Simulation summary

gallium arsenide, vanadium substitutional on Ga, most stable configuration of each charge state | HSE06 hybrid DFT | acceptor ionization energy (−1/0): 1.20 eV | pressure coefficient of the (0/-1) transition level relative to the valence band maximum: 16 meV/GPa | rate of change with pressure of E_C − E_T for the (0/-1) level: 101 meV/GPa
Ge(100)-(2×1), with one SH and one H on each dimer, and every SH on the same side of the row, etch step (*Ge)2(*GeH)Ge(SH) + HBr(g) → (*Ge)(*GeH)GeBr(SH) + *GeH (HBr breaking the Ge-Ge back bond), at a site where one Ge atom starts bonded to S at 2.26, Ge at 2.45, Ge at 2.46, Ge at 2.50 Å, 1.28 nm² cell | r²SCAN+rVV10 | d(Ge–Br) of the new bond in the product: 2.36 Å | d(Ge–H) of the new bond in the product: 1.54 Å
Pca2₁ Hf0.5Zr0.5O2 with 12.5% Sc on cation sites, compensated by vacancies on 3.12% of O sites, ε = 0% (biaxial), (111) film, Hf14Zr14Sc4O62 SQS supercell, uniform P reversal, spacer and polar layers trading places | HSE06 on r²SCAN+rVV10 geometries | calculated energy band gap (at the transition state): 5.40 eV
tetragonal (P42/nmc) phase of HfO2 with cation-site La on 3.12% of cation sites and anion-site H on 1.56% of anion sites, fully relaxed Hf31LaO63H supercell, one special quasi-random structure | r2SCAN meta-GGA (remark: not checked against measurements) | shortest axis of the pseudocubic unit cell: 5.083 Å | intermediate axis length of the pseudocubic unit cell: 5.089 Å | longest pseudocubic lattice constant: 5.224 Å
amorphous Si3N4 with 4.3 F and 4.3 NH per nm², O atom (in O2; bonded to O, and to N of the surface) of reacted O2 (split into O (on N) and O (on Si)), coverage 0.86 per nm² | PBEsol ΔSCF on r²SCAN+rVV10 geometries (remark: its lab check passed, but had no case like this; one small patch, and a learned potential made the glass; the surface is metastable, as it has a lower form; other products may be lower; less sure, as electrons probably drifted into a level that the hole pulls down) | binding energy E_b of the oxygen 1s level with respect to the vacuum level of the surface without adsorbates (calibrated to one measured line): 538.75 eV
hydroxyl-covered monoclinic HfO2(-111) with OH densities of 2.3 nm⁻² (terminal) and 2.3 nm⁻² (bridging), intact adsorbed Ti(OiPr)4, adsorbate coverage of 0.57 per nm² | r²SCAN on r²SCAN+rVV10 geometries | adsorption-induced vacuum level shift ΔE_vac (relative to the surface without adsorbate): -0.67 eV
gaseous TaO2H, name: hydridodioxotantalum | binary-encounter-Bethe (BEB) theory on G0W0 levels//ωB97X-D3(BJ) (remark: not checked against measurements) | σ_ion (total, electron impact, 12 eV): 0.128 Å² | σ_ion (total, electron impact, 15 eV): 1.33 Å² | σ_ion (total, electron impact, 20 eV): 3.33 Å² | σ_ion (total, electron impact, 30 eV): 5.84 Å² | σ_ion (total, electron impact, 50 eV): 7.95 Å² | σ_ion (total, electron impact, 70 eV): 8.57 Å²
amorphous indium-zinc oxide (1:5 In:Zn), O atom (neighbours Zn at 2.07 Å (which has 3 O), Zn at 2.11 Å (5 O), Zn at 2.11 Å (4 O), Zn at 2.14 Å (4 O), In at 2.24 Å (6 O); 2.58 Å from the defect) at an O vacancy (charge 0; the missing O was bonded to 4 Zn; nearest metals Zn at 1.7 Å, Zn at 1.7 Å, Zn at 1.8 Å, Zn at 2.4 Å and Zn at 3.2 Å), smeared by 1 eV, energy axis anchored to the peak position measured for ZnO | r²SCAN with a full core hole (remark: such values missed their lab check; a learned potential made the glass) | O K-edge absorption threshold (taken at a cross-section of 0.25 Mb): 531.94 eV | E_centroid (O K-edge XAS, 528–548 eV): 538.23 eV | X-ray absorption peak energy E_p (O K edge, 1st of 2 peaks): 533.9 eV | photon energy of O K-edge absorption peak 2 of 2: 536.9 eV